When KSr3Ta4O12 (P4/mmm) is calculated with DFT (r2SCAN), the mass density is 7.78 g cm⁻³, the energy relative to the most stable decomposition products is 29 meV per atom, the energy of cohesion is 6.72 eV per atom and the density of states at the Fermi level is 0.20 per eV per atom. When a (210)-oriented surface of K2HfO3 (Pmc2_1, no. 26) is calculated with DFT (r2SCAN) (remark: perhaps lowered by a distortion), the E_surf is 0.59 J/m². When MgSb4O11 (C2) is calculated with DFT (r2SCAN), the V/N is 11.4 Å³/atom. When a (111)-oriented surface of MgRhIn (P4_2/mmc, no. 131) is calculated with DFT (r2SCAN), the workfunction is 3.92 eV. We ran Boltzmann equation in PET-MAD, on a structure that the potential relaxed and DFT didn't on YSi8O (R-3m, no. 166) (temperature: 300) and found that its directionally averaged lattice contribution to the thermal conductivity at room temperature (MLFF + BTE) is 29.65 W/mK, its MLIP-BTE lattice thermal conductivity κ_L in the best-conducting direction at room temperature is 38.11 W/mK, its smallest principal value of the MLIP-based BTE lattice thermal conductivity tensor at room temperature is 12.73 W/mK, its ratio of largest to smallest principal lattice thermal conductivity at room temperature from the phonon Boltzmann equation with a machine-learnt potential is 2.99, its isotopically pure mean κ_L at room temperature (MLIP, BTE) is 31.37 W/mK and its MLIP-BTE average phonon linewidth normalized by frequency at room temperature is 0.53 %. We ran DFT (r2SCAN) on Ti2GaC MAX phase (spin-orbit: if heavy) and found that its phonon contribution to the resistivity at room temperature along the best-conducting axis is 10.72 μΩ-cm, its ratio of the largest to the smallest principal resistivity is 4.99, its Ziman resistivity ρ_e-ph at T = 77 K (r²SCAN plus SOC correction, if any) is 1.54 μΩ-cm, its phonon-limited TCR at room temperature (r2SCAN, including any SOC correction) is 0.419 % per K, its r2SCAN Drude scattering time τ of electrons at room temperature, including any SOC correction is 22.4 fs and its ω_p (r2SCAN + SOC correction, if any) is 3.87 eV. When Y2Pt3Al5 (Cmc2_1, no. 36) is calculated with DFT (r2SCAN), the calculated VBM–CBM gap is 0.00 eV. We ran DD-RSH-CAM with spin-orbit coupling on aluminum arsenate (AlAsO4) (Cmmm, no. 65) and found that its calculated smallest vertical gap relative to the band gap E_g, both from DD-RSH-CAM is 0.00 eV.